Calculations on tricarbonyl(trimethylenemethane)ruthenium adsorbed on a full inhibitor layer of butanethiol (bound by BuSH + F* → C4H9S* + HF; 4.2 per nm²), less one molecule per cell, on amorphous HfO2 with 6.7 F per nm² (1.19 nm² cell) with transition-state theory on HSE06-D3(BJ)//r2SCAN+rVV10 (remark: not checked against measurements; one patch of a glass that a learned potential made; the slab has a lower form; with estimated vibrations) yield an Arrhenius E_des for intact molecular desorption at 250 °C of 0.66 eV, a log10[k_des,mol (s⁻¹)] at 150 °C of 9.7, a log10[k_des,mol (s⁻¹)] at 250 °C of 11.2 and a log10[k_des,mol (s⁻¹)] at 350 °C of 12.2.
With r2SCAN+rVV10, we obtain for tricarbonyl(trimethylenemethane)ruthenium adsorbed on a full inhibitor layer of butylsilane (bound by SiH3(nBu) → SiC4H11* + ½ H2; 5.6 per nm²) on pristine (100) surface of TiN (1.78 nm² cell) (remark: its electronic state is in doubt) a minimum interatomic distance between O of the adsorbed molecule and H of the inhibitor layer of 2.54 Å, a height of the precursor Ru atom above the topmost heavy atom of the undisturbed layer of 3.9 Å and a net Bader charge of the adsorbed molecule of -0.02 e.
Calculations on MoO2Cl2 adsorbed on a full inhibitor layer of phenol (bound by phenol + OH* → C6H5O* + H2O; 4.1 per nm²) on amorphous SiO2 with 4.1×10¹⁴ OH/cm² (1.45 nm² cell, gas at 10 Pa) with transition-state theory on HSE06-D3(BJ)//r2SCAN+rVV10 (remark: not checked against measurements; one patch of a glass that a learned potential made; the slab has a lower form; with estimated vibrations) yield a log10(equilibrium coverage) of the molecularly adsorbed species at 400 °C, as a fraction of sites and with reactions neglected of -8.7.